formula, space group, system, method, result
Ti, Fm-3m, "(110) surface, 14.3 Å film", PBEsol, average nearest-neighbour interatomic distance 2.793 Å; distance between the top and bottom atomic planes of the slab 12.66 Å; minimum nearest-neighbour distance 2.734 Å
TaTi2C3(010) surface, "Immm, orthorhombic", 8.8 Å film, PBE, average nearest-neighbour interatomic distance 2.129 Å; distance between the top and bottom atomic planes of the slab 6.672 Å; minimum nearest-neighbour distance 2.052 Å
Fe5Co2, C2/m, "(110) surface, 3.8 Å film", PBEsol, average nearest-neighbour interatomic distance 2.317 Å; distance between the top and bottom atomic planes of the slab 2.943 Å; minimum nearest-neighbour distance 2.261 Å
Sr2ZrTiO6(100) surface, "I4/m, tetragonal", 5.6 Å film, PBEsol, average nearest-neighbour interatomic distance 2.003 Å; distance between the top and bottom atomic planes of the slab 4.775 Å; minimum nearest-neighbour distance 1.764 Å
CoPd, -, "(001) film, about 9 Å thick ({311} on the underlying cubic axes), with Ir for the outermost Pd", PBEsol, average nearest-neighbour interatomic distance 2.453 Å; out-of-plane distance between the outermost atoms 6.804 Å; distance from a substituent to the closest unsubstituted atom of the slab 2.437 Å
MgHgZn3S5(11-20) surface, "R3m, rhombohedral", 3.9 Å film, PBEsol, average nearest-neighbour interatomic distance 2.267 Å; distance between the top and bottom atomic planes of the slab 2.568 Å; minimum nearest-neighbour distance 2.215 Å
InGaN2(100) surface, "Pmn21, orthorhombic", 8.4 Å film, PBEsol, average nearest-neighbour interatomic distance 1.955 Å; distance between the top and bottom atomic planes of the slab 7.042 Å; minimum nearest-neighbour distance 1.837 Å
CoAg, R-3m, "(11-20) surface, 5.4 Å film", PBE, average nearest-neighbour interatomic distance 2.465 Å; distance between the top and bottom atomic planes of the slab 4.331 Å; minimum nearest-neighbour distance 2.282 Å
TiNbSi4(110) surface, "F222, orthorhombic", 6.2 Å film, PBEsol, average nearest-neighbour interatomic distance 2.445 Å; distance between the top and bottom atomic planes of the slab 5.559 Å; minimum nearest-neighbour distance 2.376 Å
NiCdSn2(10-10) surface, "P-3m1, trigonal", 14.6 Å film, PBEsol, average nearest-neighbour interatomic distance 2.612 Å; distance between the top and bottom atomic planes of the slab 13.40 Å; minimum nearest-neighbour distance 2.536 Å
Li3Ga2(0001) surface, "R-3m, rhombohedral", 9.2 Å film, PBEsol, average nearest-neighbour interatomic distance 2.585 Å; distance between the top and bottom atomic planes of the slab 7.807 Å; minimum nearest-neighbour distance 2.480 Å
ZrTa(010) surface, "Cmmm, orthorhombic", 9.5 Å film, PBEsol, average nearest-neighbour interatomic distance 2.840 Å; distance between the top and bottom atomic planes of the slab 7.521 Å; minimum nearest-neighbour distance 2.699 Å
AlZr(11-20) surface, "P-6m2, hexagonal", 9.2 Å film, PBE, average nearest-neighbour interatomic distance 2.844 Å; distance between the top and bottom atomic planes of the slab 7.668 Å; minimum nearest-neighbour distance 2.763 Å
PbMgSeTe, R3m, "(11-20) surface, 4.3 Å film", PBE, average nearest-neighbour interatomic distance 2.698 Å; distance between the top and bottom atomic planes of the slab 2.576 Å; minimum nearest-neighbour distance 2.576 Å
Li2AuAlAs2(11-20) surface, "R3m, rhombohedral", 6.4 Å film, PBEsol, average nearest-neighbour interatomic distance 2.496 Å; distance between the top and bottom atomic planes of the slab 5.048 Å; minimum nearest-neighbour distance 2.385 Å
MgCdZn2S4(010) surface, "Cm, monoclinic", 7.8 Å film, r²SCAN, average nearest-neighbour interatomic distance 2.325 Å; distance between the top and bottom atomic planes of the slab 6.583 Å; minimum nearest-neighbour distance 2.246 Å